First-principles data

We ran DFT-r2SCAN on Mg on the Al site at the (112)[1-10] symmetric tilt grain boundary in θ-CuAl2 (substituting for Al 0.9 Å from the boundary plane, one solute atom per 0.83 nm²) (remark: not checked against measurements) and found that its segregation energy relative to a substitutional site in bulk CuAl2 (negative = favorable segregation) is -0.37 eV.